Calculated properties

Cs3YSb2 (space group Ibam) | HSE06 | computed E_gap: 1.31 eV
Y2Fe6Co9Al2 (space group R-3m) | r2SCAN | maximum local magnetic moment: 2.86 μ_B | magnetisation μ_0M: 1.36 T | abs(P(E_F)): 48 % | min(E_non-FM) − E_FM: 159 meV per magnetic atom
CsU2Se6 (space group Immm) | r2SCAN+rVV10 | formation energy: -1.36 eV atom⁻¹
β-lithium orthophosphate | G₀W₀@r2SCAN | minimum over k of E_c(k) − E_v(k) in r2SCAN-based G0W0: 10.03 eV | energy difference between the lowest direct and fundamental quasiparticle gaps (G₀W₀, r²SCAN starting point): 0.13 eV [experiment: Li3PO4 (γ, Pnma): band gap 8.0 eV (single crystal)]
LiCoIn2 (space group Fm-3m) | r2SCAN | maximum local magnetic moment: 1.16 μ_B | magnetisation μ_0M: 0.00 T | abs(P(E_F)): 0.0 % | min(E_non-FM) − E_FM: -54 meV per magnetic atom
GaAsTe (space group P2_1) | rev-vdW-DF2 | computed difference between the minimum direct gap and the fundamental band gap of the freestanding monolayer: 0.46 eV | ionisation energy of a free-standing layer: 5.39 eV | vacuum-level shift from one side of a freestanding layer to the other: 0.00 eV | computed E_g(monolayer) − E_g(bulk): 0.58 eV | net sheet magnetisation of a free-standing layer: 0 μB per nm²
CoCrN2 (space group I-42d) | r2SCANh | formation energy: -0.34 eV atom⁻¹
Na3V2Te2O12 (space group P1) | r2SCAN | formation energy: -1.85 eV atom⁻¹